{"compound": "gallium(III) nitride", "system": "B-for-Ga substitution complexed with a native N interstitial, charge +2, Cs symmetry, local vibrational mode: the 11th highest of 11, in a phonon gap", "method": "DFT-r2SCAN", "fractional contribution of the defect's nitrogen atom to the kinetic energy of the mode": 0.20, "fraction of the mode's kinetic energy on one N atom 1.47 Å from the defect B atom": 0.20, "fraction of the mode's kinetic energy on an N atom 1.40 Å from the defect N (larger fraction of 2 such atoms)": 0.10, "mode KE fraction on an N neighbour at 1.40 Å from the defect N (lower value of 2 such neighbours)": 0.09, "fractional contribution of the defect's boron atom to the kinetic energy of the mode": 0.09, "fraction of the mode's kinetic energy on one N atom 1.46 Å from the defect B atom": 0.06}
{"compound": "germanium", "system": "substitutional Si atom complexed with a F interstitial, at the measured lattice, charge +1, C1 symmetry, local vibrational mode: the 2nd highest of 4, an asymmetric Ge-Si-Ge stretch", "method": "DFT-r2SCAN", "fractional contribution of the defect's silicon atom to the kinetic energy of the mode": 0.80, "mode KE fraction on one Ge at 2.37 Å from defect Si (higher of 2 values)": 0.12, "fraction of the mode's kinetic energy on a Ge atom 2.37 Å from the defect's Si atom (smaller fraction of 2 such atoms)": 0.05, "angular deviation from ⟨111⟩ of the motion of the silicon atom in the defect [°]": 19}